Computed values

Formula; Case; Method; Remark; Nuclear quadrupole coupling constant C_Q of ¹⁷O [MHz]
amorphous In-Ga mixed oxide with a molar In-to-Ga ratio of 1:5; "O atom (bonded to 1 In and 3 Ga; to 3 Ga without the defect; 2.76 Å from the defect) at interstitial H (charge -1; as a hydroxyl; nearest metals In at 2.5 Å, Ga at 2.6 Å, Ga at 2.6 Å, In at 3.0 Å and Ga at 3.2 Å)"; LAK on r2SCAN geometries; "such values missed their lab check; a learned potential made the glass; metals trap two of the electrons, and in HSE06 such forms are almost never as stable as charge +1"; -3.16
amorphous Ga-Zn mixed oxide with a molar Ga-to-Zn ratio of 2:1; O atom (bonded to 2 Ga and 1 Zn at 1.81 to 1.97 Å), melt-quench model no. 7, without defects; LAK on r2SCAN geometries; "such values missed their lab check; a learned potential made the glass"; 5.41
amorphous Ga-Zn mixed oxide with a molar Ga-to-Zn ratio of 5:1; O atom (bonded to 2 Ga and 1 Zn at 1.86 to 1.87 Å), melt-quench model no. 7, without defects; LAK on r2SCAN geometries; "such values missed their lab check; a learned potential made the glass"; 5.57
amorphous indium gallium zinc oxide with an atomic ratio of In:Ga:Zn = 2:3:1; "O atom (bonded to 3 In and 1 Zn; 3.32 Å from the defect) at an O vacancy holding one H (charge +1; as H on metal; the missing O was bonded to 3 In; nearest metals In at 2.0 Å, In at 2.1 Å, In at 2.4 Å, Ga at 3.1 Å and Zn at 3.3 Å)"; HSE06 on r2SCAN geometries; "such values missed their lab check; a learned potential made the glass"; -2.46
amorphous In-Ga mixed oxide with a molar In-to-Ga ratio of 1:2; O atom (bonded to 1 In and 2 Ga at 1.83 to 2.06 Å), melt-quench model no. 8, without defects; LAK on r2SCAN geometries; "such values missed their lab check; a learned potential made the glass"; 5.03
amorphous In-Zn oxide (In:Zn = 2:1); "O atom (bonded to 2 In and 2 Zn; 3.14 Å from the defect) at an O vacancy with one H 3.3 Å away (charge -1; as H on metal; the missing O was bonded to 3 In and 1 Zn; the metals nearest to the vacant site are In at 1.8 Å, In at 1.9 Å, In at 2.0 Å, In at 3.4 Å and In at 3.5 Å)"; HSE06 on r2SCAN geometries; "such values missed their lab check; a learned potential made the glass; metals trap two of the electrons, and in HSE06 such forms are almost never as stable as charge +1; the sign means little, as η is near 1"; 2.15
amorphous indium gallium zinc oxide with an atomic ratio of In:Ga:Zn = 3:2:1; O atom (bonded to 2 In, 1 Ga and 1 Zn at 1.99 to 2.24 Å), melt-quench model no. 4, without defects; LAK on r2SCAN geometries; "such values missed their lab check; a learned potential made the glass"; 2.19
amorphous indium gallium zinc oxide with an atomic ratio of In:Ga:Zn = 1:2:1; O atom (bonded to 1 In, 2 Ga and 1 Zn at 1.94 to 2.10 Å) (the higher in coupling of 2 such), melt-quench model no. 8, without defects; LAK on r2SCAN geometries; "such values missed their lab check; a learned potential made the glass; the sign means little, as η is near 1"; 2.07